{"compound": "Cu12Hg5BeIn12S30", "space_group": "P1", "method": "r2SCANh", "calculated E_g [eV]": 0.79}
{"compound": "GdHf6TaO16", "space_group": "P1", "method": "DFT (r2SCAN)", "density [g/cm^3]": 9.80, "energy relative to competing phases [meV atom⁻¹]": 36, "cohesive energy per atom [eV atom⁻¹]": 7.68}
{"compound": "WRe3Fe4P4", "space_group": "Pmc2_1", "method": "DFT (r2SCAN)", "atomic volume [A^3/atom]": 11.7}
{"compound": "Zr3V2Si3C(21-30) surface", "space_group": "P6_3/mcm", "method": "DFT-PBEsol", "E_vac − E_F [eV]": 4.47}
{"compound": "Ca2Fe6O11(0001) surface", "space_group": "R32", "method": "r2SCAN+U", "surface energy [J/m^2]": 1.13}
{"compound": "ordered Na0.8Li0.2F", "space_group": "I4/m", "method": "r2SCAN+rVV10", "shear modulus [GPa]": 39, "Young's modulus E [GPa]": 96}
{"compound": "Ca3Ga3Ge2TaO14", "space_group": "P321", "method": "DFT (r2SCAN)", "E_ST (hole) [eV]": 1.24, "self-trapped hole level depth [eV]": 2.79}
{"compound": "FeMoO4", "space_group": "P-1", "method": "r2SCAN+U+rVV10", "calculated E_g [eV]": 1.86}
{"compound": "Pb2Ru2O7", "space_group": "Fd-3m", "method": "DFT (r2SCAN)", "remark": "the magnetic order is undecided", "highest magnetic moment on any atom [μB]": 0.96, "J_s [T]": 0.00, "magnitude of the spin polarization at the Fermi level [%]": 0.00}
{"compound": "Ba3Ir4Ge16(001) surface", "space_group": "I4/mmm", "method": "r2SCAN+rVV10", "surface energy [J/m^2]": 0.99}
{"compound": "Nb5Ge3C(21-32) surface", "space_group": "P6_3/mcm", "method": "r2SCAN+rVV10", "E_vac − E_F [eV]": 4.23}
{"compound": "MnBe2P2", "space_group": "P-3m1", "method": "DFT (r2SCAN)", "density [g/cm^3]": 3.21, "energy relative to competing phases [meV atom⁻¹]": 4, "cohesive energy per atom [eV atom⁻¹]": 3.92}